First-principles data

| Formula | Symmetry | System | Theory | Calculated band gap [eV] |
|---|---|---|---|---|
| calcium metavanadate | #12 | +1% strain along [001], no Poisson relaxation | r2SCAN | 3.20 |
| CaSnP<sub>2</sub> | #122 | - | PBEsol | 1.12 |